Calculated properties

crystal, case, functional, remark, Arrhenius E_des for intact molecular desorption at 250 °C [eV], log10 k_des (k_des in s⁻¹) for desorption of the intact molecule at 150 °C, log10 k_des (k_des in s⁻¹) for desorption of the intact molecule at 250 °C, log10 k_des (k_des in s⁻¹) for desorption of the intact molecule at 350 °C
amorphous HfO₂ with 6.7×10¹⁴ OH/cm², "dichlorobis(cyclopentadienyl)hafnium adsorbed on a full inhibitor layer of (dimethylamino)trimethylsilane (bound by SiMe3(NMe2) + H* → SiC3H9* + C2H7N; 2.5 per nm²), 1.19 nm² cell", transition-state theory on HSE06-D3(BJ)//r2SCAN+rVV10, not checked against measurements; one patch of a glass that a learned potential made; with estimated vibrations, 0.84, 7.6, 9.6, 10.8
amorphous SiO₂ with 4.1×10¹⁴ OH/cm², "bis(2,4-dimethylpentadienyl)ruthenium adsorbed on a full inhibitor layer of bis(dimethylamino)dimethylsilane (bound by SiMe2(NMe2)2 + H* → SiC4H12N* + C2H7N; 2.1 per nm²), less one molecule per cell,, 1.45 nm² cell", transition-state theory on optB88-vdW//r2SCAN+rVV10, not checked against measurements; one patch of a glass that a learned potential made; the reference layer relaxed to a lower form; the slab has a lower form; with estimated vibrations, 0.97, 7.4, 9.6, 11.1